WC gives zinc-blende GaAs [F-43m] (remark: doubtful: it includes the strain energy of another functional's geometry) a formation energy from the elements of -0.31 eV per atom. Measurements on it find a formation enthalpy of -74.1 kJ/mol (zincblende, 298.15 K). mBEEF gives Cs4 Pb1 Sb4 Sn1 [I222] a formation energy from the elements of -0.45 eV per atom. SevenNet-0 (machine-learned potential) gives Ti3V2CrN6 [C2/m] a formation energy from the elements of -1.29 eV per atom. RPA@r2SCAN gives C1 N2 Ru3 [Amm2] a formation energy from the elements of 0.81 eV per atom. r2SCAN+SOC predicts that Hg4 S1 Se2 Te1 [R3m] has a formation energy from the elements of -0.24 eV per atom. LDA predicts that Ba1 I6 K2 Sr1 [C2/m] (remark: doubtful: it includes the strain energy of another functional's geometry) has a formation energy from the elements of -1.92 eV per atom. PET-OMat-S (machine-learned potential) predicts that Bi1 Cu1 La2 S5 [Ima2] has a formation energy from the elements of -1.32 eV per atom. MS0 gives CaCuSb [P63/mmc] a formation energy from the elements of -0.71 eV per atom.